Computed values

Q: What does PBEsol give for Mg_i⁰ in Ti6Rh7Al16 [Fm-3m] (29-atom cell, μi = μi(pure element))?
A: The formation enthalpy is -0.16 eV.

Task: estimate the MACE-MPA-0 (machine-learned potential) result for Va_C⁰ in V3C2 [R-3c] (40-atom supercell, V-rich conditions).
Answer: formation enthalpy 0.25 eV

Q: What does SG4 give for H_i⁰ in HfAg3 [P4/nmm] (32-atom supercell, Hf-rich conditions) (remark: doubtful: it includes the strain energy of another functional's geometry)?
A: The formation enthalpy is -0.47 eV.

Q: What does r2SCAN+D3(BJ) give for V_Sb⁰ in SbP [P-1] (36-atom supercell, P-rich conditions) (remark: doubtful: the cells may differ in a second way, such as a distortion that only some of them made, so their differences needn't come from the stated change)?
A: The formation enthalpy is 0.74 eV.

Task: estimate the vdW-DF-C09 result for V_S⁰ (site 5 of 5) in Sn2Pt2S7Te [Cm] (24-atom cell, μi = μi(pure element)) (remark: doubtful: it includes the strain energy of another functional's geometry).
Answer: formation enthalpy 2.46 eV

Task: estimate the PBEsol result for a neutral Sb interstitial in BaMg2Sb2 [C2/c] (40-atom cell, from the pure elements).
Answer: formation enthalpy 1.36 eV

Q: What does HSE06 give for La_Pt⁰ in CaLaPt2Ni6B2 [P6/mmm] (36-atom cell, μi = μi(pure element)) (remark: doubtful: it includes the strain energy of another functional's geometry)?
A: The formation enthalpy is 0.98 eV.

Task: estimate the PBEsol result for Mo_Se⁰ in a sheet of Mo2SeTe3 (36-atom cell, μi = μi(pure element)).
Answer: formation enthalpy 4.62 eV

Q: What does PBEsol give for Va_V⁰ in VF3 [Pm-3m] (32-atom supercell, F-rich conditions)?
A: The formation enthalpy is -7.66 eV.

Task: estimate the r2SCAN result for F_i⁰ in Cd4SSe3 [Pmm2] (32-atom cell, μi = μi(pure element)).
Answer: formation enthalpy -1.82 eV

Q: What does LDA give for Li_i⁰ in Cd2SSe [Pm] (24-atom cell, μi = μi(pure element)) (remark: doubtful: it includes the strain energy of another functional's geometry)?
A: The formation enthalpy is -0.77 eV.

Q: What does r2SCAN+D3(BJ) give for Zn_Pd⁰ in Ti2PdCu2Zn2 [R-3m] (28-atom cell, μi = μi(pure element)) (remark: doubtful: it includes the strain energy of another functional's geometry)?
A: The formation enthalpy is 0.71 eV.

Task: estimate the HSE06 result for V_S⁰ in La3Te2S [P-3m1] (24-atom cell, μi = μi(pure element)) (remark: doubtful: it includes the strain energy of another functional's geometry).
Answer: formation enthalpy 4.86 eV

Task: estimate the PBEsol result for V_Rh⁰ in Ba3Rh2BiO9 [P-3m1] (30-atom cell, μi = μi(pure element)) (remark: doubtful).
Answer: formation enthalpy 3.64 eV

Task: estimate the vdW-DF-cx result for V_Zn⁰ (site 1 of 4) in Cd4Zn4Se7Te [Pmm2] (32-atom cell, μi = μi(pure element)) (remark: doubtful: it includes the strain energy of another functional's geometry).
Answer: formation enthalpy 2.78 eV

Q: What does HSE06 give for Sr_Ca⁰ in SrCaAuSi3 [Fmmm] (24-atom cell, μi = μi(pure element)) (remark: doubtful: it includes the strain energy of another functional's geometry)?
A: The formation enthalpy is 0.01 eV.

Task: estimate the r2SCAN+SOC result for V_Zn⁰ (site 2 of 3) in Pt2Cu3Zn3 [Pmmm] (32-atom cell, μi = μi(pure element)) (remark: doubtful: it includes the strain energy of another functional's geometry).
Answer: formation enthalpy 1.08 eV

Task: estimate the HSE06 result for V_Y⁰ in Y2Ni4ZnAs3 [P-4m2] (30-atom cell, μi = μi(pure element)) (remark: doubtful: it includes the strain energy of another functional's geometry).
Answer: formation enthalpy 4.62 eV

Task: estimate the HSE06 result for V_N⁰ (next to 2 Al and 2 B) in AlBN2 [P-4m2] (32-atom cell, μi = μi(pure element)) (remark: doubtful: it includes the strain energy of another functional's geometry).
Answer: formation enthalpy 5.23 eV

Q: What does PBEsol give for V_Pd⁰ (next to 8 Pd and 4 Y) in LaYPd6 [P4/mmm] (32-atom cell, μi = μi(pure element)) (remark: doubtful)?
A: The formation enthalpy is 1.81 eV.

Q: What does PBEsol give for a neutral Mg vacancy (site 1 of 3) in Mg3Cd2ZnSe6 [P3m1] (48-atom cell, from the pure elements)?
A: The formation enthalpy is 4.82 eV.

Q: What does PET-MAD-S 1.6 (machine-learned potential) give for V_Sr⁰ in Sr2CaLaIr [P4/mmm] (30-atom cell, μi = μi(pure element))?
A: The formation enthalpy is 0.99 eV.

Q: What does PBEsol give for Y_Pd⁰ (next to 8 Pd and 4 Y) in Y2Pd5Ag [I4/mmm] (32-atom cell, μi = μi(pure element))?
A: The formation enthalpy is 1.65 eV.

Task: estimate the PBEsol result for Pd_Zn⁰ in RhPdZnGa [P4mm] (32-atom cell, μi = μi(pure element)).
Answer: formation enthalpy 0.67 eV